Crystal & System & Method & Remark & Solute binding energy relative to a substitutional site in bulk Cu, negative if bound [eV] \\
\hline
S at the Σ9 (111)/(-1-15)[1-10] asymmetric tilt grain boundary in fcc Cu & substituting for Cu 1.6 Å from the boundary plane, one solute atom per 1.00 nm² & r²SCAN & this method missed its lab check & -0.42 \\